DFT results

compound	space group	functional	result
monoclinic Sr<sub>2</sub>Ca(BO<sub>3</sub>)<sub>2</sub>	No. 15	DFT-r2SCAN	total magnetic moment per atom 0.00 μ_B/atom
monoclinic Sc<sub>2</sub>CoGe<sub>2</sub>(20-1) surface	No. 12	DFT-r2SCAN	surface energy γ 1.12 J m⁻²
hexagonal Cu<sub>2</sub>HfGa	No. 194	DFT-r2SCAN	total magnetic moment per atom 0.00 μ_B/atom
orthorhombic CaZn<sub>2</sub>	No. 74	DFT-r2SCAN	phonon-limited electrical resistivity at 300 K in the lowest-resistivity direction 18.12 μΩ-cm